Calculated properties

compound; symmetry; case; method; result
Ti3NbGe8; C222; V substituting for Nb, 1 in 4; hybrid DFT (HSE06); density of states within about 0.4 eV of the Fermi energy 0.242 states/eV per atom
tetragonal TaNb2CrN2; No. 129; -; r²SCAN+rVV10; density of states within about 0.4 eV of the Fermi energy 0.481 states/eV per atom
ScRu4Sn6; I-42m; -; DFT-PBEsol; "density of states within about 0.4 eV of the Fermi energy 0.598 states/eV per atom; Voigt–Reuss–Hill shear modulus 56.78 GPa; Hill-averaged Young's modulus 149.4 GPa; stiffness matrix element C11 214.6 GPa; stiffness matrix element C12 89.43 GPa; stiffness matrix element C13 97.37 GPa"
tetragonal Mg5IrPd4; No. 123; point defect Cu_Ir, 1 of 4 replaced; DFT (r2SCAN); density of states within about 0.4 eV of the Fermi energy 0.279 states/eV per atom